1. wurtzite AlN in P63mc, As on N's site, neutral, 1e20 defects/cm³: PBEsol (partly with r2SCAN force constants) + T-matrix and Boltzmann transport (remark: the same calculation in r2SCAN missed its lab check) mean phonon-defect scattering rate at 2 THz (force-constant perturbation only) 0.43 ns⁻¹, mean phonon-defect scattering rate at 3 THz (force-constant perturbation only) 2.9 ns⁻¹, mean phonon-defect scattering rate at 4 THz (force-constant perturbation only) 16 ns⁻¹, mean phonon-defect scattering rate at 6 THz (force-constant perturbation only) 150 ns⁻¹, mean phonon-defect scattering rate at 8 THz (force-constant perturbation only) 110 ns⁻¹, mean phonon-defect scattering rate at 12 THz (force-constant perturbation only) 76 ns⁻¹
2. vacancy-compensated Ca-doped Pca2₁ ZrO₂, Ca on 3.12% of cation sites and vacancies on 1.56% of O sites, zero pressure, single Zr₃₁CaO₆₃ SQS realization, uniform (no nucleation or domain walls) switching through the tetragonal phase: LDA (remark: not checked against measurements) ferroelectric switching barrier 27.3 meV per formula unit, energy difference between the reversed and initial states at fixed dopant positions 13.0 meV per formula unit, Ps along c (ΔP/2) 50.8 μC/cm²
3. isolated Ne⁰–La⁰ atom pair, lowest electronic state found, relative to the separated-atom limit: scalar-relativistic Hartree-Fock (remark: not checked against measurements) interaction energy at a separation of 1.1 Å 60.43 eV, interaction energy at a separation of 1.2 Å 41.46 eV, interaction energy at a separation of 1.3 Å 29.19 eV, interaction energy at a separation of 1.4 Å 20.78 eV, interaction energy at a separation of 1.5 Å 14.79 eV, interaction energy at a separation of 1.6 Å 10.47 eV
4. InGaZnO4 in P2/m, F on O's site next to interstitial F, Ga and Zn ordered in rows, charge +1, spin 1/2, on the O site with 2 Ga and 2 Zn at a mean 1.99 Å, about C1 symmetry, nucleus: Ga with 5 O at 1.89 to 2.09 Å, 3.5 Å from the atom with the most spin: HSE06 (remark: the isotropic part lacks core polarization) ⁶⁹Ga isotropic hyperfine coupling -55.8 MHz, b(⁶⁹Ga) (axial hf term, A∥ = a + 2b) 1.75 MHz
5. 4H-SiC in P63mc, O on C's site, 4H polytype, charge +1, spin 1/2, on the hexagonal site of C, about Cs symmetry: PBEsol on HSE06 geometries integrated spin density summed over all C sites 0.23 electrons, integrated spin density summed over all O sites 0.10 electrons, integrated spin density summed over all Si sites 0.67 electrons
6. hydrogen transfer to the surface (CH₃CCHCCH₃* → CH₃CCHCCH₂* + H*) on θ-CuAl₂(001) with Al termination and an initial O adatom density of 10.9 nm⁻², supercell area of 1.46 nm²: harmonic transition-state theory on r2SCAN+rVV10//rev-vdW-DF2 (remark: the same calculation in rev-vdW-DF2 missed its lab check on clean surfaces' barriers; the surface itself rearranges; the layer has a lower arrangement that the search missed; the barrier may be too high, as the path starts above the reactants' lowest state; the layer rearranges into a higher form than its reference, and a lower one may exist; may include a further rebuilding of the surface) log₁₀ of the forward rate constant kf (s⁻¹) at 200 °C -4.7, log₁₀ of the forward rate constant kf (s⁻¹) at 300 °C -1.7, log₁₀ of the forward rate constant kf (s⁻¹) at 400 °C 0.4
7. neutral hydrolysis of the Si-N bond in the silicon oxynitride cluster model Si(OSiH₃)(NH₂)₂-NHSiH₃ in water, associative pathway in pure water, 3 extra explicit H2O: ωB97M-V/C-PCM//B3LYP-D4 (remark: this method missed its lab check; the change with temperature is unreliable; ωB97M-V's Si-N barriers are far below those from measured etch rates) log10 of the per-bond transition state theory rate in s⁻¹ at 80 °C in pure H2O -1.4, log10 of the per-bond transition state theory rate in s⁻¹ at 160 °C in pure H2O -0.4
8. HCP Re(0001)–FCC Rh(111) contact, listed bottom to top, strain ≤ 1.3%, close-packed rows parallel: PBEsol + Landauer transport (remark: the same calculation in r2SCAN missed its lab check; an idealized interface) RA 1.22 fΩ m², 1 − T̄ for electrons incident from the lower Re (T̄ = mean transmission probability) 64.8 %, average reflection probability R for electrons incident from the upper Rh side 73.9 %, areal Landauer conductance 0.5675 ×10¹⁵ S/m²
9. near-interfacial H_i defect in an a-Hf₀.₅Zr₀.₅O₂/a-SiO₂ stack, host a-SiO₂, depth from interface 1: 1.3 Å, bonded neighbors: 1 O at q = +1, 1 Si at q = -1: HSE06 (remark: one site in one model; the H stays a proton, with its electrons on the stack's own atoms; its depth differs with its charge; this method missed its lab check) effective Hubbard correlation energy U of the defect at charge 0 -2.83 eV
10. Mo–N bond cleavage in adsorbed MoN on Mo(111), leaving Mo* and N*: rev-vdW-DF2 breaking Mo-N bond distance at the TS 2.86 Å, imaginary frequency of the transition state (magnitude, rigid slab) 201 1/cm, net adsorbate charge at the transition state from Bader analysis -1.16 e, E_ZPE(TS) − E_ZPE(IS) -0.02 eV
11. Hf₀.₅Zr₀.₅O₂ (Pca2₁) doped with Te at 3.12% of the cation sublattice, zero stress, single Zr₁₆Hf₁₅TeO₆₄ SQS, single domain, axis 1 ∥ long axis, axis 3 ∥ P (fluorite reference): LDA (remark: not checked against measurements) piezoelectric tensor element e33 -1.46 C/m², piezoelectric tensor element e31 -1.27 C/m², piezoelectric tensor element e32 -1.45 C/m², piezoelectric tensor element e15 -0.20 C/m², piezoelectric tensor element e24 0.70 C/m²
12. germanium, substitutional Pt impurity, N↑ − N↓ equivalent to 1 μB at q = -1 and 0 μB at q = -2: HISS + one-dimensional multiphonon theory with HSE06 coupling (remark: the spin is unsure; the carrier changes its orbital on the way; from an extrapolated curve; other routes probably dominate; such values missed their lab check badly, and real capture can be far faster) direct nonradiative multiphonon hole capture cross section at room temperature, initial charge state -2 1.1e-22 cm²